1. HNMe2 adsorbed on TiN(111), with a full layer of F in the places of the next N, non-dissociative adsorption, θ = 1.08 nm⁻²: r²SCAN+rVV10 (remark: not checked against measurements; an idealized termination) adsorption energy E_ads (negative = exothermic) -0.36 eV
2. α-quartz SiO2(0001) (9.7 geminal silanols per nm²) with 9.7 OH per nm² replaced by F, one impact of a neutral 50 eV Ar atom, at the instant of maximum force on the projectile, normal incidence onto a 0 K slab, aimed 0.1 Å from the highest Si, flight line 0.91 Å from F (1.3 Å above the top) and 0.10 Å from Si (at the top): PBEsol on r²SCAN geometries (remark: not checked against measurements; one trajectory, not a mean) E_pot relative to the resting slab plus the isolated projectile 14.29 eV